DFT results

When O_i diffusion in wolfram (W) (Pm-3n) (under 1 bar of O2, as if the solution stayed dilute and no compound formed) is calculated with r²SCAN+rVV10 + harmonic transition-state theory on rescaled r²SCAN geometries and vibrations (remark: the same calculation in r2SCAN missed its lab check on diffusivities), the common logarithm of the permeability coefficient in atoms per metre per second at 800 °C is 13.8.
When the ligand transfer F* + BCl3 → Cl* + BFCl2, which hands Cl to a top Hf atom (originally bonded to 5 F and 3 O; already with 2 Cl in place of as many F; already 2.8 Å from its original site) on fluorinated m-HfO2(-111) with 18.3 F/nm² (1.31 nm² cell) is calculated with r²SCAN+rVV10 (remark: other bonds change too; the starting surface has a lower form; the surface is metastable, as it has a lower form), the Bader atomic charge of the reacting fluorine atom in the transition-state structure is -0.87 e, the Bader atomic charge of the reacting boron atom in the transition-state structure is 2.20 e and the Bader atomic charge of the reacting chlorine atom in the transition-state structure is -0.60 e.
When a Zn atom (bonded to 4 O at 1.91 to 2.01 Å) in amorphous 1:1:4 indium-gallium-zinc oxide (defect-free, quenched sample 2) is calculated with LAK on r²SCAN geometries (remark: such values missed their lab check; a learned potential made the glass), the nuclear quadrupole coupling constant C_Q of ⁶⁷Zn is 16.5 MHz.
We ran HSE06 on r²SCAN geometries on an In atom (bonded to 5 O at 2.05 to 2.29 Å) in a-InGaZnO4 at a low density of 5.53 g/cm³ (defect-free, quenched sample 5) (remark: such values missed their lab check, which had only other elements; a learned potential made the glass) and found that its C_Q(¹¹⁵In) is -263 MHz.
We ran scalar-relativistic Hartree-Fock on the isolated neutral Cr–Sb diatomic system (lowest electronic state found, head-on collision, by centre-of-mass energy) (remark: not checked against measurements) and found that its minimum internuclear distance at a collision energy of 1000 eV is 0.614 Å and its minimum internuclear distance at a collision energy of 3000 eV is 0.4334 Å.
When CH2CHCH2 adsorbed on Si-terminated IrSi(011) (axes b < a < c) is calculated with rev-vdW-DF2, the net Bader charge of the adsorbate is -1.23 e, the adsorption-induced work function shift Δφ for a surface area of 1.57 nm² per adsorbate is -0.23 eV and the ω_max of the adsorbate (harmonic) is 3004 cm^-1.
When an ordered monolayer of the alkyne C12H5F17 (R-C≡CH → RCC* + ½ H2, R = 1H,1H,2H,2H-perfluorodecyl) on bare Mo(110) surface (2.38 molecules per nm², 1 per cell) is calculated with optB88-vdW on rev-vdW-DF2 geometries (remark: this kind of calculation missed its lab check; such changes were mostly too negative; noisy by about 0.05 eV), the work function shift relative to the uncoated surface is 0.04 eV.
We ran PBEsol on HSE06 geometries on a pair made of a P-for-Si substitution and the O vacancy in α-quartz silicon(IV) oxide (charge 0, spin 1/2, about C1 symmetry, nucleus: O with 1 Si at 1.62 Å and 1 P at 1.64 Å, 4.11 Å from the atom with the most spin) and found that its isotropic part of the ¹⁷O hyperfine tensor is -86.3 MHz, its ¹⁷O axial hyperfine parameter b with A∥ = a + 2b is -15.0 MHz, its electric quadrupole interaction constant eQV_zz/h of O-17 is -6.24 MHz and its Voronoi spin population of the atom is 0.096 electrons.
When interstitial H in HfZrO4 (Pc) (polar orthorhombic phase, Hf and Zr in alternate (001) planes, charge 0, spin 1/2, about C1 symmetry, nucleus: Zr with 7 O at 2.05 to 2.25 Å, 3.53 Å from the atom with the most spin) is calculated with r²SCAN on HSE06 geometries (remark: hardly checked against measurements for such a metal; this charge is never the stable one; much of the isotropic part may be the PAW potential's error; the isotropic part is numerically unsure by about 3 MHz; the orbital term is left out, and may be large; the isotropic part lacks core polarization; in a test radical the isotropic part was over 25% off the all-electron value), the isotropic hyperfine parameter a for zirconium-91 is -10.5 MHz.
We ran HSE06 + Boltzmann transport with a constant mean free path on LaPdIn2 (Cmcm) (r2SCAN structure, axes a < c < b) (remark: not checked against measurements) and found that its relative resistivity change in a transverse magnetic field (orbital effect, averaged over three axes, B times mean free path of 100 T nm) is 1.7 %, its relative resistivity change in a transverse magnetic field (orbital effect, averaged over three axes, B times mean free path of 1000 T nm) is 39 %, its relative resistivity change from orbital motion in a longitudinal magnetic field, averaged over three axes at Bℓ = 100 T nm is 0.81 % and its relative resistivity change from orbital motion in a longitudinal magnetic field, averaged over three axes at Bℓ = 1000 T nm is 18 %.
When a free-standing 1.81 nm thick (110) film of MoSi2 (I4/mmm) (8 atomic layers, with 5.6 O atoms/nm² adsorbed in an ordered layer on the top face, 300 K, current along [1-1-1], by projection on atomic spheres) is calculated with r2SCAN meta-GGA, the layer-resolved ballistic conductance fraction (layer 6 from the top, mixed Mo–Si plane) is 6.2 %, the layer-resolved ballistic conductance fraction (layer 7 from the top, mixed Mo–Si plane) is 7.4 % and the layer-resolved ballistic conductance fraction (layer 8 from the top, mixed Mo–Si plane) is 38.5 %.
When Si on P's site at the intrinsic stacking fault on (111) in AlP (F-43m) (charge -1) is calculated with r²SCAN (VASP), the Bader charge of Si at the site nearest the fault plane is -2.3 e, the closest silicon–aluminum contact at the position nearest the plane of the fault is 2.378 Å, the distance of the Si atom from its nominal position when occupying the site nearest the fault plane is 0.00 Å, the QTAIM charge of Si at a site remote from the fault is -2.3 e, the shortest Si–Al bond length far from the fault is 2.376 Å and the distance of the Si atom from its ideal site in the bulk-like region far from the fault is 0.00 Å.
We ran ωB97M(2)//PBE0-D3(BJ) on the gas-phase reaction CrO2(OiPr)2 → CrO2(OH)(OiPr) + propene (remark: not checked against measurements) and found that its ΔH‡_298K for a single step is 222.8 kJ mol⁻¹.
When the reaction Si2H5* → SiH* + SiH4(g) (elimination from an adsorbed fragment; the group's SiH3 leaves with one of its own H atoms) at two bonded surface atoms (Ge-Si2H5 and Ge-H) on otherwise H-covered Si(110) (1.25 nm² cell) is calculated with rev-vdW-DF2//r²SCAN+rVV10 (remark: not checked against measurements), the reaction energy ΔEr to the isolated products is 1.81 eV.
When Hf on C's site at the intrinsic stacking fault on (111) in C (Fd-3m) (charge 0) is calculated with r²SCAN (VASP), the Bader charge of Hf at the site nearest the fault plane is 1.8 e, the closest hafnium–carbon contact at the position nearest the plane of the fault is 1.927 Å, the distance of the Hf atom from its nominal position when occupying the site nearest the fault plane is 0.01 Å, the QTAIM charge of Hf at a site remote from the fault is 1.8 e, the shortest Hf–C bond length far from the fault is 1.912 Å and the distance of the Hf atom from its ideal site in the bulk-like region far from the fault is 0.04 Å.
We ran r²SCAN+rVV10//rev-vdW-DF2 on HN(CH3)2* → N(CH3)2* + H* on Al/Rh-terminated RhAl(110) (remark: not checked against measurements) and found that its reaction energy relative to isolated adsorbed species, without coadsorbate interactions is -0.02 eV.